DFT results

NbAl5 (space group P6322)
functional: MACE-MPA-0 (machine-learned potential)
average volume per atom: 15.9 Å^3/atom

Al2IrFe (space group #225)
functional: SCAN
maximum local spin moment: 0.168 μ_B

Ge2N2O (space group Cmc21), (010) surface, 8.7 Å film
functional: PBE0@PBE
computed min. direct gap: 3.875 eV

ordered Ge0.5Si0.5O2 (space group #65), V(Si)^{0} defect, simulation box of 24 atoms
functional: r2SCAN
total spin moment per cell: 3.968 μ_B
maximum local spin moment: 0.483 μ_B

Zr2GeSiO8 (space group #35)
functional: PBE
unit-cell parameter a: 6.507 Å
length of lattice vector b: 6.558 Å
unit-cell edge length c: 6.138 Å

C54 TiGe2, (010) slab, 6.4 Å thick film
functional: PBEsol
E_vac − EF: 4.65 eV

Hg2Sr3 (space group #127)
functional: PBE
average volume per atom: 37.3 Å^3/atom

B2 AuMg (space group #221), (110) slab, 11.5 Å thick film
functional: PBEsol
mean density of states in a window of roughly ±0.2 eV centred on EF: 0.349 states/eV per atom

Al3ScO6 (space group #146), V(O)^{0} defect (site 1 of 2), 40-atom cell, chemical potentials of the pure elements
functional: LDA
remark: doubtful: it includes the strain energy of another functional's geometry
formation energy E_f: 7.44 eV

Pb5S4Te (space group C2/m), (010) surface, 8.6 Å film
functional: HSE06
computed min. direct gap: 1.944 eV

SnSiO4 (space group Cmmm), (010) surface, 12.9 Å film
functional: HSE06@PBE
electron affinity χ: 5.35 eV

AlGaIn4N6 (space group #8)
functional: r2SCAN
unit-cell parameter a: 5.908 Å
length of lattice vector b: 10.25 Å
unit-cell edge length c: 5.484 Å
ρ: 6.397 g/cm³
mean NN distance: 1.998 Å
cell angle beta (conventional cell): 90.05 deg

zinc-blende AlAs (space group F-43m), (110) surface, 6.0 Å film
functional: vdW-DF
electron affinity χ: 4.64 eV
measured: AlAs (F-43m): electron affinity 3.5 eV (300 K)

Pb3SSeTe (space group #156), Cu(i)^{0} defect, simulation box of 24 atoms
functional: PBE
computed maximum bandgap in the neighbourhood of the Fermi energy: 0.507 eV
computed electronic gap between occupied and empty levels: 0.000 eV

BaSeS (space group #9), (010) slab, 9.8 Å thick film
functional: r2SCAN
ionisation energy: 4.54 eV

ordered PtS0.5Se1.5 (space group #6), 2D form, 2-layer
functional: r2SCAN+D3(BJ)
mean NN distance: 2.453 Å
thickness d from the bottommost to the topmost atom: 8.081 Å
average interlayer distance d: 5.371 Å